Calculated properties

With binary-encounter-Bethe (BEB) theory on G0W0 levels//ωB97X-D3(BJ), we obtain for gaseous AlBr3(SMe2) (name: tribromo(dimethyl sulfide)aluminium) (remark: not checked against measurements) a total electron-impact ionization cross section at 12 eV of 1.42 Å², a total electron-impact ionization cross section at 15 eV of 5.34 Å², a total electron-impact ionization cross section at 20 eV of 11.7 Å², a total electron-impact ionization cross section at 30 eV of 19.7 Å², a total electron-impact ionization cross section at 50 eV of 25.1 Å² and a total electron-impact ionization cross section at 70 eV of 25.5 Å².
Calculations on gaseous ZrCl4(NH3) (name: amminetetrachlorozirconium) with binary-encounter-Bethe (BEB) theory on G0W0 levels//ωB97X-D3(BJ) (remark: not checked against measurements) yield a total electron-impact ionization cross section at 12 eV of 0.227 Å², a total electron-impact ionization cross section at 15 eV of 3.22 Å², a total electron-impact ionization cross section at 20 eV of 8.39 Å², a total electron-impact ionization cross section at 30 eV of 15.1 Å², a total electron-impact ionization cross section at 50 eV of 20.3 Å² and a total electron-impact ionization cross section at 70 eV of 21.2 Å².
With binary-encounter-Bethe (BEB) theory on G0W0 levels//ωB97X-D3(BJ), we obtain for gaseous ZrCl3(OtBu) (name: (tert-butoxo)trichlorozirconium) (remark: not checked against measurements) a total electron-impact ionization cross section at 12 eV of 0.187 Å², a total electron-impact ionization cross section at 15 eV of 3.19 Å², a total electron-impact ionization cross section at 20 eV of 9.58 Å², a total electron-impact ionization cross section at 30 eV of 18.4 Å², a total electron-impact ionization cross section at 50 eV of 25.5 Å² and a total electron-impact ionization cross section at 70 eV of 27.0 Å².
With binary-encounter-Bethe (BEB) theory on G0W0 levels//ωB97X-D3(BJ), we obtain for gaseous (SiH2O)3 (name: cyclotrisiloxane) (remark: not checked against measurements) a total electron-impact ionization cross section at 12 eV of 0.0678 Å², a total electron-impact ionization cross section at 15 eV of 1.20 Å², a total electron-impact ionization cross section at 20 eV of 4.44 Å², a total electron-impact ionization cross section at 30 eV of 9.43 Å², a total electron-impact ionization cross section at 50 eV of 13.6 Å² and a total electron-impact ionization cross section at 70 eV of 14.6 Å².
Calculations on gaseous WO2F (name: fluorodioxotungsten) with binary-encounter-Bethe (BEB) theory on G0W0 levels//ωB97X-D3(BJ) (remark: not checked against measurements) yield a total electron-impact ionization cross section at 12 eV of 0.101 Å², a total electron-impact ionization cross section at 15 eV of 0.674 Å², a total electron-impact ionization cross section at 20 eV of 2.37 Å², a total electron-impact ionization cross section at 30 eV of 4.94 Å², a total electron-impact ionization cross section at 50 eV of 7.40 Å² and a total electron-impact ionization cross section at 70 eV of 8.30 Å².
With binary-encounter-Bethe (BEB) theory on G0W0 levels//ωB97X-D3(BJ), we obtain for gaseous GeCl3(NCO) (name: trichloro(isocyanato)germane) (remark: not checked against measurements) a total electron-impact ionization cross section at 12 eV of 0.00881 Å², a total electron-impact ionization cross section at 15 eV of 1.50 Å², a total electron-impact ionization cross section at 20 eV of 5.27 Å², a total electron-impact ionization cross section at 30 eV of 10.8 Å², a total electron-impact ionization cross section at 50 eV of 15.6 Å² and a total electron-impact ionization cross section at 70 eV of 16.6 Å².
Calculations on gaseous RhCl2 (name: rhodium dichloride) with binary-encounter-Bethe (BEB) theory on Hartree-Fock orbitals with an ωB97M-V threshold (remark: not checked against measurements) yield a total electron-impact ionization cross section at 12 eV of 0.106 Å².
Calculations on gaseous TiCl3(OSiMe3) (name: trichloro(trimethylsiloxo)titanium) with binary-encounter-Bethe (BEB) theory on G0W0 levels//ωB97X-D3(BJ) (remark: not checked against measurements) yield a total electron-impact ionization cross section at 12 eV of 0.250 Å², a total electron-impact ionization cross section at 15 eV of 3.19 Å², a total electron-impact ionization cross section at 20 eV of 9.88 Å², a total electron-impact ionization cross section at 30 eV of 18.9 Å², a total electron-impact ionization cross section at 50 eV of 26.0 Å² and a total electron-impact ionization cross section at 70 eV of 27.4 Å².
With binary-encounter-Bethe (BEB) theory on G0W0 levels//ωB97X-D3(BJ), we obtain for gaseous MoO2Cl2(OH2) (name: aquadichlorodioxomolybdenum) (remark: not checked against measurements) a total electron-impact ionization cross section at 12 eV of 0.0361 Å², a total electron-impact ionization cross section at 15 eV of 1.55 Å², a total electron-impact ionization cross section at 20 eV of 5.12 Å², a total electron-impact ionization cross section at 30 eV of 10.2 Å², a total electron-impact ionization cross section at 50 eV of 14.7 Å² and a total electron-impact ionization cross section at 70 eV of 16.0 Å².